Sr₃ZnMg₃Si₂ in P-62m; r2SCAN; basal-plane ρe-ph at room temperature: 84.97 μΩ·cm; ρc (phonon-limited, 300 K): 56.17 μΩ·cm; electron-phonon coupling strength λ: 0.437; mean free path le of conduction electrons at room temperature: 4.921 nm
KRbNaInF₆ in F-43m; PET-MAD-S 1.6 (machine-learned potential); bulk modulus B: 45 GPa
Ga₄AlP₂Bi₃ in R3m; r2SCAN+rVV10; average DOS within approximately ±0.2 eV of the Fermi level: 0.075 states/eV per atom
Zn₆Te₅S in Cm, (001)-plane biaxial strain: +2%, cell clamped out of plane; r2SCAN+D3(BJ); calculated band-gap energy: 1.0 eV